(100) BCo surface (No. 62), thickness t = 7.6 Å; PBEsol; average distance from each atom to its closest neighbor 1.920 Å; height difference between the highest and lowest nuclei in the film 6.549 Å; minimum atomic pair distance r_min 1.807 Å
ordered Ga0.5Al0.5Te, nanosheet; PBE; cell parameter a 4.121 Å; average distance from each atom to its closest neighbor 2.602 Å; vertical height h between the lowest and highest atoms 5.058 Å; average distance from Ga to its 4 nearest neighbors 2.653 Å
(110) CNTi2 surface (No. 123), thickness t = 8.6 Å; PBE; DOS near E_F (about ±0.2 eV) 0.270 states/eV per atom
(010) orthorhombic GeNi surface, thickness t = 5.2 Å; SevenNet-l3i5 (machine-learned potential); surface energy per unit area 1.16 J m⁻²
(11-20) ordered Sn0.5Ge0.5Se0.5Te0.5 surface (No. 160), thickness t = 4.2 Å; r²SCAN; ionization potential (IP) 4.94 eV
Cl2CsFPb (No. 65); r²SCAN; computed VBM–CBM gap 2.76 eV
(10-10) NaNbS2 surface (No. 194), thickness t = 5.9 Å; PBE; average distance from each atom to its closest neighbor 2.534 Å; height difference between the highest and lowest nuclei in the film 4.778 Å; minimum atomic pair distance r_min 2.461 Å
(100) LaOs2Si2 surface (No. 139), thickness t = 6.3 Å; WC; WF 3.84 eV